{"compound": "diamond cubic Si", "space_group": "Fd-3m", "system": "Cu on Si's site, charge -2, spin 1/2, about Cs symmetry, nucleus: Cu with 4 Si at 2.27 to 2.31 Å, part of the defect, 2.31 Å from the atom with the most spin", "method": "PBEsol on HSE06 geometries", "spin-up minus spin-down electron count in the atom's Voronoi cell [electrons]": 0.181}